With CCSD(T)//ωB97X-D3(BJ), we obtain for the gas-phase ion-pair formation e⁻ + Mo(O)Me → MoMe⁺ + O⁻ + e⁻ (remark: not checked against measurements; some of this molecule's thresholds have a large triples correction) a thermochemical onset at 0 K of 12.13 eV.

Calculations on the gas-phase ion-pair formation e⁻ + Sn(NEtMe)4 → Sn(NEtMe)3⁻ + NEtMe⁺ (rearranged) + e⁻ with PBE0-D3(BJ)//ωB97X-D3(BJ) (remark: not checked against measurements) yield a thermochemical onset at 0 K of 5.33 eV.